DFT results

With HSE06, we obtain for neutral antisite Hf on the Rh sublattice (14-fold site) in Rh3HfGe2 (P63/mmc, No. 194) (36 atoms per supercell) a D(E) averaged from about 0.4 eV below to about 0.4 eV above EF of 0.263 states/eV per atom.
With r²SCAN+D3(BJ), we obtain for PtInF6 (C2/m) (remark: doubtful: a missing or small moment may come from starting with too little spin, or none) a D(E) averaged from about 0.4 eV below to about 0.4 eV above EF of 0.342 states/eV per atom.
With r2SCAN, we obtain for a Sn-on-Ti substitution in InTi2N MAX phase (on 1 of 16 sublattice sites) a D(E) averaged from about 0.4 eV below to about 0.4 eV above EF of 0.490 states/eV per atom.
With PBEsol, we obtain for a Pt-on-Ti substitution in L12 Rh3Ti (on 1 of 8 sublattice sites) a D(E) averaged from about 0.4 eV below to about 0.4 eV above EF of 0.903 states/eV per atom.
With r2SCAN, we obtain for Ru substituting for Pt in PtIn2 (Fm-3m) (1 in 8) a D(E) averaged from about 0.4 eV below to about 0.4 eV above EF of 0.405 states/eV per atom.
With optB88-vdW, we obtain for NiWTi2 (P4/mmm, No. 123) a D(E) averaged from about 0.4 eV below to about 0.4 eV above EF of 0.946 states/eV per atom.
Calculations on MoWTi2Te8 (Pmm2, No. 25) with BEEF-vdW yield a D(E) averaged from about 0.4 eV below to about 0.4 eV above EF of 0.741 states/eV per atom.
With PBEsol, we obtain for a Fe-on-Ru substitution (site 4 of 4) in Ir3Ru7 (P-6m2, No. 187) (14.3% Fe-doped) a D(E) averaged from about 0.4 eV below to about 0.4 eV above EF of 0.952 states/eV per atom, a spin polarization P close to the Fermi level of 4.63 %, a total spin moment per cell of 1.366 μ_B and a max. atomic spin moment ms of 1.585 μ_B.
With rev-vdW-DF2, we obtain for Zr2HfSeSTe4 (Cm, No. 8) a D(E) averaged from about 0.4 eV below to about 0.4 eV above EF of 0.293 states/eV per atom and an alloy formation enthalpy from the Cm parent compounds HfZr2Se2Te4 and HfZr2S2Te4 of 1.135 meV/atom.
With rVV10, we obtain for Be substituting for Pt in 1T-PtSe2 (P-3m1) (1 in 9) a D(E) averaged from about 0.4 eV below to about 0.4 eV above EF of 0.299 states/eV per atom.
With rVV10, we obtain for an I-on-Cl substitution in Bi4BaO6Cl2 (I4/mmm, No. 139) (on 1 of 4 sublattice sites) a D(E) averaged from about 0.4 eV below to about 0.4 eV above EF of 0.207 states/eV per atom.
With rev-vdW-DF2, we obtain for Cu3Ag (P4/mmm, No. 123) a D(E) averaged from about 0.4 eV below to about 0.4 eV above EF of 0.291 states/eV per atom.
Calculations on a Pd-on-Cu substitution (site 2 of 5) in Cu5Ni2Co3 (P3m1, No. 156) (20% Pd-doped) with WC yield a D(E) averaged from about 0.4 eV below to about 0.4 eV above EF of 0.796 states/eV per atom, a spin polarization P close to the Fermi level of -51.48 %, a total spin moment per cell of 6.189 μ_B and a max. atomic spin moment ms of 1.761 μ_B.
With PBEsol, we obtain for Pt5Au (P4/mmm) a D(E) averaged from about 0.4 eV below to about 0.4 eV above EF of 1.294 states/eV per atom.
Calculations on a neutral vacant Ga site in AlGaCu (P4/nmm, No. 129) (24 atoms per supercell) with PBEsol+D3(BJ) yield a D(E) averaged from about 0.4 eV below to about 0.4 eV above EF of 0.338 states/eV per atom.
Calculations on a neutral C vacancy (site 1 of 3) in Sn3Ge8C3 (Cm) (42-atom cell) with LDA yield a D(E) averaged from about 0.4 eV below to about 0.4 eV above EF of 0.173 states/eV per atom.
With PBEsol, we obtain for a neutral vacant Ni site (site 1 of 2) in Ni2Nb (P63/mmc, No. 194) (36 atoms per supercell) a D(E) averaged from about 0.4 eV below to about 0.4 eV above EF of 1.306 states/eV per atom.
Calculations on a Ti-on-Zr substitution in ZnMoZrHf (P4mm, No. 99) (on 1 of 8 sublattice sites) with r2SCAN yield a D(E) averaged from about 0.4 eV below to about 0.4 eV above EF of 0.824 states/eV per atom.
Calculations on a neutral vacant B site in Co3MnB2 (Fmm2, No. 42) (36 atoms per supercell) with PBEsol yield a D(E) averaged from about 0.4 eV below to about 0.4 eV above EF of 0.849 states/eV per atom, a spin polarization P close to the Fermi level of -15.78 %, a total spin moment per cell of 30.52 μ_B and a max. atomic spin moment ms of 2.321 μ_B.
With LDA, we obtain for Pb substituting for Al in MnAl12 (Im-3) (1 in 24) a D(E) averaged from about 0.4 eV below to about 0.4 eV above EF of 0.327 states/eV per atom.
Calculations on a neutral vacant Ni site in NiPtCoSi6 (P3m1, No. 156) (36 atoms per supercell) with HSE06 yield a D(E) averaged from about 0.4 eV below to about 0.4 eV above EF of 0.179 states/eV per atom.
Calculations on a neutral Ga vacancy (site 3 of 5) in Ga5N2P2Sb (Cm) (30-atom cell) with MS-B86bl yield a D(E) averaged from about 0.4 eV below to about 0.4 eV above EF of 0.179 states/eV per atom.
Calculations on Li substituting for Al in Pt2CuAl (P4/mmm) (25% Li) with rVV10 yield a D(E) averaged from about 0.4 eV below to about 0.4 eV above EF of 0.389 states/eV per atom.
Calculations on a Sb-on-Al substitution in 211 MAX phase AlNb2C (on 1 of 8 sublattice sites) with PBEsol yield a D(E) averaged from about 0.4 eV below to about 0.4 eV above EF of 0.382 states/eV per atom.